Simulation summary

clean tungsten (110) surface, reaction Al(iBu)3 → C12H26Al* + H* (by C-H scission; Al(iBu)3 = triisobutylaluminium) at a full inhibitor layer of butanethiol (bound by BuSH → C4H9S* + ½ H2; 6.1 per nm²), at a gas pressure of 10 Pa, in a 1.48 nm² simulation cell / transition-state theory on optB88-vdW//r2SCAN+rVV10 (remark: not checked against measurements; from a constrained structure, not a true saddle; the final products' energy is unknown; with estimated vibrations) / log10 of net reaction events per site per second at 150 °C, disregarding competing reactions: -56.9 / log10 of net reaction events per site per second at 250 °C, disregarding competing reactions: -46.8 / log10 of net reaction events per site per second at 350 °C, disregarding competing reactions: -39.8
methylated amorphous SiO2 (a model of SiOCH), with 2.8 Si-CH3 and 1.4 OH per nm², reaction O-H* + Co(iPr-amd)2 → O-Co(iPr-amd)* + HiPr-amd (Co(iPr-amd)2 = bis(N,N'-diisopropylacetamidinato)cobalt) at a full inhibitor layer of (dimethylamino)trimethylsilane (bound by SiMe3(NMe2) + H* → SiC3H9* + C2H7N; 0.7 per nm²), 1.45 nm² cell, gas at 10 Pa / transition-state theory on HSE06-D3(BJ)//r2SCAN+rVV10 (remark: not checked against measurements; from a constrained structure, not a true saddle; its electronic state is in doubt; one patch of a glass that a learned potential made; the slab may have a lower form; with estimated vibrations) / log10 of net reaction events per site per second at 150 °C, disregarding competing reactions: -2.4 / log10 of net reaction events per site per second at 250 °C, disregarding competing reactions: -1.9 / log10 of net reaction events per site per second at 350 °C, disregarding competing reactions: -2.0
amorphous HfO2 with 6.7 OH per nm², reaction O-H* + HfCl4 → O-HfCl3* + HCl at a full inhibitor layer of methanethiol (bound by MeSH + OH* → CH3S* + H2O; 3.3 per nm²), 1.19 nm² cell, gas at 10 Pa / transition-state theory on r2SCAN+rVV10 (remark: not checked against measurements; one patch of a glass that a learned potential made; with estimated vibrations) / log10 of net reaction events per site per second at 150 °C, disregarding competing reactions: 4.2 / log10 of net reaction events per site per second at 250 °C, disregarding competing reactions: 4.1 / log10 of net reaction events per site per second at 350 °C, disregarding competing reactions: 4.1
bare Cu(111), reaction [C6H6N]* + Si(NCO)4 → NCO* + [C6H6N]Si(NCO)3 at a full inhibitor layer of aniline (bound by aniline → C6H6N* + ½ H2; 5.4 per nm²), 1.48 nm² cell, gas at 10 Pa / transition-state theory on optB88-vdW//r2SCAN+rVV10 (remark: not checked against measurements; a higher saddle may lie on the way; a surface atom is drawn up, over an unknown barrier; an unconfirmed saddle; the separated products may be too high; with estimated vibrations) / log10 of net reaction events per site per second at 150 °C, disregarding competing reactions: -17.4 / log10 of net reaction events per site per second at 250 °C, disregarding competing reactions: -14.5 / log10 of net reaction events per site per second at 350 °C, disregarding competing reactions: -12.5
TiN(111), with a full layer of O in the places of the next N, and H on one O in three, carrying the product of Ru(chd)(CO)3 → Ru(chd)(CO)2* + CO, reaction Ru(chd)(CO)2* + H2 → RuH(chd)(CO)2* + H* (with that H on an atom that held the fragment), at a gas pressure of 10 Pa, in a 0.93 nm² simulation cell / transition-state theory on optB88-vdW//r2SCAN+rVV10 (remark: not checked against measurements; other bonds change too; the product can fall back, so it assumes a further step that takes 1 s; with estimated vibrations) / log10 of net reaction events per site per second at 150 °C, disregarding competing reactions: -17.2 / log10 of net reaction events per site per second at 250 °C, disregarding competing reactions: -16.0 / log10 of net reaction events per site per second at 350 °C, disregarding competing reactions: -15.1 / log10 of net reaction events per site per second at 450 °C, disregarding competing reactions: -14.6
clean ruthenium (0001) surface, reaction [C6H12BO2]* + Ru(tmm)(CO)3 → [C6H12BO2]Ru(tmm)(CO)2* + CO (Ru(tmm)(CO)3 = tricarbonyl(trimethylenemethane)ruthenium) at a full inhibitor layer of pinacolborane (bound by HBpin → BC6H12O2* + ½ H2; 2.5 per nm²), at a gas pressure of 10 Pa, in a 1.57 nm² simulation cell / transition-state theory on rev-vdW-DF2//r2SCAN+rVV10 (remark: not checked against measurements; a structure isn't fully relaxed; from a constrained structure, not a true saddle; the final products' energy is unknown; with estimated vibrations) / log10 of net reaction events per site per second at 150 °C, disregarding competing reactions: -37.5 / log10 of net reaction events per site per second at 250 °C, disregarding competing reactions: -30.5 / log10 of net reaction events per site per second at 350 °C, disregarding competing reactions: -25.8
clean molybdenum (110) surface, reaction ZnEt2 → C4H9Zn* + H* (by C-H scission; ZnEt2 = diethylzinc) at a full inhibitor layer of butanethiol (bound by BuSH → C4H9S* + ½ H2; 5.9 per nm²), less one molecule per cell,, at a gas pressure of 10 Pa, in a 1.54 nm² simulation cell / transition-state theory on optB88-vdW//r2SCAN+rVV10 (remark: not checked against measurements; from a constrained structure, not a true saddle; other bonds change too; the top may be a constrained point on the way into the layer; with estimated vibrations) / log10 of net reaction events per site per second at 150 °C, disregarding competing reactions: 0.2 / log10 of net reaction events per site per second at 250 °C, disregarding competing reactions: 0.0 / log10 of net reaction events per site per second at 350 °C, disregarding competing reactions: -0.1
amorphous Al2O3 surface with an OH density of 7.2 nm⁻², reaction O-H* + MoCl5 → O-MoCl4* + HCl at a full inhibitor layer of phenylphosphonic acid (bound by PhPO3H2 + OH* → PC6H6O3* + H2O; 3.6 per nm²), at a gas pressure of 10 Pa, in a 1.11 nm² simulation cell / transition-state theory on HSE06-D3(BJ)//r2SCAN+rVV10 (remark: not checked against measurements; a higher saddle may lie on the way; one patch of a glass that a learned potential made; other bonds change too; the slab has a lower form; with estimated vibrations) / log10 of net reaction events per site per second at 250 °C, disregarding competing reactions: -29.4 / log10 of net reaction events per site per second at 400 °C, disregarding competing reactions: -23.4 / log10 of net reaction events per site per second at 550 °C, disregarding competing reactions: -19.6
amorphous Si3N4 with surface densities of 4.3 NH2 and 4.3 NH per nm², reaction N-H* + Hf(NMe2)4 → N-Hf(NMe2)3* + HNMe2 (Hf(NMe2)4 = tetrakis(dimethylamido)hafnium) at a full inhibitor layer of (3-aminopropyl)triethoxysilane (bound by APTES → SiC9H22NO3* + H*; 1.7 per nm²), less one molecule per cell,, at a gas pressure of 10 Pa, in a 1.16 nm² simulation cell / transition-state theory on rev-vdW-DF2//r2SCAN+rVV10 (remark: not checked against measurements; its edge-sharing tetrahedra may be unusually reactive; one patch of a glass that a learned potential made; the slab has a lower form; with estimated vibrations) / log10 of net reaction events per site per second at 150 °C, disregarding competing reactions: -3.1 / log10 of net reaction events per site per second at 250 °C, disregarding competing reactions: -4.1 / log10 of net reaction events per site per second at 350 °C, disregarding competing reactions: -4.7